In the lab, SnO (P4/nmm) shows an electron affinity of 3.8 eV (printed film about 4 nm thick, UPS). At the optB88-vdW level, an isolated sheet of α-stannous oxide (space group No. 129) (1 layer) shows a CBM depth below vacuum of 2.24 eV. Experimentally, ZrO2 (amorphous) has a mean surface energy of 0.5 J/m² (surface in air, drop solution calorimetry). At the MACE-MPA-0 (machine-learned potential) level, the (001) surface of rutile-type zirconium oxide (4.9 Å film) shows a surface energy γ of 1.94 J/m². At the DFT (PBE) level, TaNbCr4 (space group No. 186) (remark: doubtful: it includes the strain energy of another functional's geometry) shows an enthalpy of mixing ΔH_mix from the P63/mmc end members TaCr2 and NbCr2 of 1.217 meV/atom. According to rev-vdW-DF2, an isolated sheet of HfSeTe (space group No. 156) (3 layers) (remark: doubtful) has a vacuum work function of 5.13 eV. According to DFT (PBEsol), an isolated sheet of Hf2Zr2S4Te3Se (remark: doubtful: it includes the strain energy of another functional's geometry) has a ΔEf of -1.23 eV per atom. At the DFT (PBE) level, a (110)-oriented slab of AgSe (about 10 Å thick, with Br for the outermost Se) shows a mean distance to the closest neighbouring atom of 2.561 Å, a separation of the outermost nuclei along the surface normal of 9.177 Å and a nearest-neighbor distance between a substituted site and the rest of the film of 2.645 Å. In the lab, PbS (Fm-3m) shows an ionisation energy of 5 eV (photoemission threshold). According to DFT (PBE), the (110) surface of galena (lead sulphide) (space group No. 225) (4.2 Å film) has an ionization energy of 4.64 eV. At the PET-OMAD-S (machine-learned potential) level, the (100) surface of B19 TiPt (11.4 Å film) shows a surface energy γ of 1.98 J/m². At the r²SCAN+rVV10 level, a La atom occupying a Sr lattice site in Sr2NiTeO6 (space group No. 87) (1 in 10) (remark: not the ground state) shows a net spin magnetisation per cell of 9.074 μ_B and a maximum spin magnetic moment on a single atom of 1.576 μ_B. At the r²SCAN+D3(BJ) level, a sheet of CuSnO2 (space group P4mm) (3 layers) (remark: doubtful) shows a vacuum work function of 5.38 eV. At the HSE06@PBE level, the neutral F interstitial in HfZr3S8 (space group No. 1) (24-atom cell) (remark: doubtful) shows a computed widest DOS gap near the Fermi level EF of 0.791 eV. According to PBE+D3(BJ), a Sb atom occupying a Te lattice site in 1T-titanium(IV) telluride (space group No. 164) (1 in 18) has a near-Fermi-level density of states (DOS, window half-width ≈ 0.4 eV) of 0.505 states/eV per atom. At the DFT (PBEsol) level, the (11-20) surface of wurtzite SiGe (space group No. 186) (7.8 Å film, hydrogen-capped) shows a CBM depth below vacuum of 3.15 eV. According to DFT (LDA), MgZn3O4 (space group No. 160) (remark: doubtful: it includes the strain energy of another functional's geometry) has a ΔEf of -1.90 eV per atom. At the DFT (PBEsol) level, the (110) surface of PbBi (space group P4/mmm) (12.2 Å film) shows a vacuum work function of 3.97 eV. According to DFT (LDA), the (010) surface of Ti2N2O (space group Cmc21) (6.0 Å film) has a CBM depth below vacuum of 2.90 eV.